HISS predicts that a Ge–S defect pair (Ge_Si–S_Si) in c-Si (overall spin moment 0 μB when the defect charge is +2, 1 μB when it is +1) (remark: such values missed their lab check) has a vertical emission energy if radiative (electron capture at charge +2) of 0.58 eV, a vertical photoionization energy (electron release from charge +1) of 0.98 eV, a vertical emission energy if radiative (hole capture at charge +1) of 0.43 eV and a vertical photoionization energy (hole release from charge +2) of 0.84 eV.
HSE gives substitutional C on the O site in ZrHfO4 in Pc, No. 7 (O site, 2 Hf + 2 Zr neighbours at a mean 2.19 Å, net moment 0 μB at charge +2 and 1 μB at charge +1, metastable form at charge +1) (remark: it has rearranged away from the named sites; one charge is never the lowest (negative U); the host also self-traps holes; such energies were too low in their lab check) a vertical emission energy if radiative (hole capture at charge +1) of 3.30 eV and a vertical photoionization energy (hole release from charge +2) of 5.39 eV.
r²SCAN predicts that Sn on C's site next to interstitial H in C in Fd-3m (net spin 1 μB at charge 0 and 0 μB at charge -1) (remark: the pair isn't bound at some charges; such energies were too low in their lab check) has a vertical emission energy if radiative (electron capture at charge 0) of 0.81 eV, a vertical photoionization energy (electron release from charge -1) of 1.38 eV, a vertical emission energy if radiative (hole capture at charge -1) of 2.98 eV and a vertical photoionization energy (hole release from charge 0) of 3.55 eV.
HSE predicts that a defect pair of substitutional vanadium on the Si site and a H interstitial in 4H-SiC (at the k site of Si, total magnetic moment 0 μ_B for q = +2 and 1 μ_B for q = +1) (remark: such energies were too low in their lab check) has a vertical emission energy if radiative (electron capture at charge +2) of 2.02 eV, a vertical photoionization energy (electron release from charge +1) of 3.00 eV, a vertical emission energy if radiative (hole capture at charge +1) of 0.14 eV and a vertical photoionization energy (hole release from charge +2) of 1.12 eV.